DFT results

PET-MAD-S 1.6 (machine-learned potential) gives rhombohedral yttrium oxyfluoride (under biaxial strain of +1.2% in the (0001) plane) an energy relative to the unstrained cell of 2.660 meV/atom and a mean in-plane stress, positive in tension of 2.649 GPa.

PET-OMat-S (machine-learned potential) predicts that TiSnPbSrO6 (I-4, tetragonal) (under biaxial strain of +0.75% in the (100) plane) has an energy relative to the unstrained cell of 1.248 meV/atom and a mean in-plane stress, positive in tension of 2.016 GPa.

SevenNet-0+D3(BJ) (machine-learned potential) gives ordered AlAs0.5P0.5 (R3m, rhombohedral) (+1.5% biaxial strain parallel to (11-20), zero out-of-plane strain) an energy relative to the unstrained cell of 5.690 meV/atom and a mean in-plane stress, positive in tension of 2.758 GPa.

CHGNet 0.3.0 (machine-learned potential) predicts that ordered Cs0.5Rb0.5BiF4 (P2/m, monoclinic) (under biaxial strain of -1% in the (010) plane) has an energy relative to the unstrained cell of 0.701 meV/atom and a mean in-plane stress, positive in tension of -0.598 GPa.

PET-OMAD-S (machine-learned potential) gives Sr4As2O (I4/mmm) (+1.5% uniaxial strain along [110]) an energy relative to the unstrained cell of 1.501 meV/atom and a uniaxial stress, positive in tension of 1.202 GPa.

PBEsol gives ordered Ge0.375Si0.625 (Amm2, orthorhombic) ([010] axis strained uniaxially by -0.8%) an energy relative to the unstrained cell of 0.637 meV/atom and a uniaxial stress, positive in tension of -1.195 GPa.

PBEsol predicts that CuAu-ordered GaSb0.5As0.5 (P-4m2, tetragonal) (shear strain of +3.38% between the [110] and [001] directions) has an energy relative to the unstrained cell of 3.856 meV/atom and a shear stress of 1.443 GPa.

LDA gives Zr2PbBaO6 (Pmm2, orthorhombic) (+3% biaxial strain parallel to (001), zero out-of-plane strain) an energy relative to the unstrained cell of 26.72 meV/atom and a mean in-plane stress, positive in tension of 9.589 GPa.